Computed values

- Ca2BiScO6 in P21/c, monoclinic: r2SCAN meta-GGA energy of formation -2.68 eV/atom
- BaTe(100) (Fm-3m) deposited on B(01-12) (R-3m): r2SCAN+rVV10 shortest distance across 2.32 Å
- KInO2 in R-3m, rhombohedral: r2SCAN+rVV10 shear modulus 57 GPa, Young's modulus 144 GPa
- KCl(100) (Fm-3m) deposited on As2Se3(010) (P21/c), fit 2: r2SCAN+rVV10 work of separation 0.199 J/m², shortest distance across 3.35 Å, interface dipole -0.296 eV
- In2TeO6 in P42/mnm, tetragonal: r2SCAN meta-GGA shear modulus 79 GPa, Young's modulus 208 GPa
- BaF2(111) (Fm-3m) grown on SiS2(100) (Ibam): r2SCAN+rVV10 with HSE06 band edges valence offset (film less substrate) -2.43 eV, conduction offset (film less substrate) 2.53 eV
- MoO3(100) (Pnma) grown on SnO(001) (P4/nmm): r2SCAN+rVV10 with HSE06 band edges valence offset (film less substrate) -2.58 eV, conduction offset (film less substrate) 0.385 eV
- SiO2(001) (P41212) grown on AlGaN2(010) (Pmc21) [wurtzite (10-10)]: r2SCAN+rVV10 with HSE06 band edges valence offset (film less substrate) -1.48 eV, conduction offset (film less substrate) 1.69 eV
- (Be,Ta)Ox-inserted amorphous SiO2/HfO2 (inserted cations: 50% Be, 50% Ta): r2SCAN meta-GGA (remark: a learned potential made the glass) threshold shift 0.034 V, added thickness 2.18 Å, energy per cation from its crystalline oxide 0.367 eV
- monolayer WSSe stacked on monolayer MoSSe: HSE06 with r2SCAN's spin-orbit shift computed lower sheet's gap 1.94 eV, computed upper sheet's gap 1.90 eV
- Sc3AlO2 in P63/mmc, hexagonal: DFT (PBEsol) shear modulus 85 GPa, Young's modulus 210 GPa
- LiF(100) (Fm-3m) grown on SrS2(001) (I4/mcm), fit 2: r2SCAN+rVV10 with HSE06 band edges valence offset (film less substrate) -3.05 eV, conduction offset (film less substrate) 6.42 eV
- Fd-3m NdPt2(110) on F-43m GaP(110): r2SCAN+rVV10 (remark: this method failed a lab check: work of separation) work of separation 2.09 J/m²
- Pm-3m LuMg(110) on Fm-3m MgO(100), fit 2: r2SCAN+rVV10 (remark: this method failed a lab check: work of separation) work of separation 0.894 J/m²
- awaruite (FeNi3): r2SCAN meta-GGA largest atomic moment 3.19 μB, magnetisation 1.43 T, size of the spin polarisation at Fermi level 58 %, lead of parallel spins over the best other order 101 meV per magnetic atom; vs experimental value: ordered moment = 3 μB (for Fe, ordered alloy, approximate value, neutron scattering), saturation magnetisation = 1.21 T (aged for maximum atomic ordering, approximate value)
- NiB(110) (Cmcm) deposited on MoO3(100) (Pnma): r2SCAN+rVV10 shortest distance across 1.84 Å, interface dipole -1.83 eV
- BaC6 in P63/mmc, hexagonal: r2SCAN meta-GGA energy given off on taking up solid Mg 0.00 eV per Mg atom, mass that the first step takes up as Mg 0.0 %
- BaZrO3(100) (Pm-3m) covered by PdTe(10-10) (P63/mmc), fit 2: r2SCAN+rVV10 with HSE06 band edges (remark: this method failed a lab check: a barrier's change between two metals on one substrate) electron barrier 2.35 eV, hole barrier 2.33 eV
- Rh(001) on Sr2TiO4(001): r2SCAN+rVV10 (remark: this method failed a lab check: a work of adhesion's change between two substrates) work of separation 1.32 J/m², work of adhesion (at most twice the metal's surface energy) 1.32 J/m², contact angle 125 degrees
- P-6m2 MoC(10-10) on F-43m ZnS(110): r2SCAN+rVV10 shortest distance across 1.80 Å, interface dipole 1.33 eV
- ZnS(110) (F-43m) deposited on CuGaSe2(110) (I-42d): r2SCAN+rVV10 work of separation 1.17 J/m², shortest distance across 2.25 Å, interface dipole -0.0960 eV
- BiOI on TeO2: r2SCAN+rVV10 binding energy 12.7 meV/Å², spacing 3.29 Å, interface dipole -0.0289 eV
- MgO(100) (Fm-3m) deposited on CuBSe2(101) (I-42d), fit 2: r2SCAN+rVV10 work of separation 0.500 J/m², shortest distance across 2.04 Å, interface dipole -1.35 eV
- PbTiO3–NaSb0.75Ta0.25O3 heterointerface, (001) orientation, at the in-plane lattice constant of SrTiO3: a dielectric-dependent hybrid + spin-orbit coupling (remark: this method failed a lab check: barrier for electrons) electron barrier from the first layer into the second 0.0343 eV
- YInO3(10-10) (P63cm) covered by TiN(100) (Fm-3m): r2SCAN+rVV10 with HSE06 band edges (remark: this method failed a lab check: a barrier's change between two metals on one substrate) electron barrier 0.0354 eV, hole barrier 3.54 eV
- P63mc AlN(10-10) on Pmn21 Cu2HgSiS4(110): r2SCAN+rVV10 work of separation 0.901 J/m², shortest distance across 1.98 Å, interface dipole -0.766 eV
- Ta2AlC(0001) (P63/mmc) deposited on AlGaN2(010) (Pmc21) [wurtzite (10-10)]: r2SCAN+rVV10 (remark: this method failed a lab check: work of separation) work of separation 3.97 J/m²
- LaCuOS(001) (P4/nmm) deposited on ZrSe2(0001) (P-3m1): r2SCAN+rVV10 work of separation 0.748 J/m², shortest distance across 2.32 Å, interface dipole -0.975 eV
- CaF2(111) (Fm-3m) deposited on TbPO4(110) (I41/amd), fit 2: r2SCAN+rVV10 work of separation 1.05 J/m², shortest distance across 2.16 Å, interface dipole -1.50 eV
- GaN with an Al0.5Zr0.5O1.5N0.17 overlayer: r2SCAN with hybrid band edges (remark: a learned potential made the glass) hole barrier 0.527 eV
- Au(111) (Fm-3m) deposited on MgBr2(0001) (P-3m1): r2SCAN+rVV10 (remark: this method failed a lab check: work of separation) work of separation 0.346 J/m²
- Zn5Si2O8(O2) in C2221, orthorhombic: LAK computed excess of the least direct gap over the band gap in LAK 0.03 eV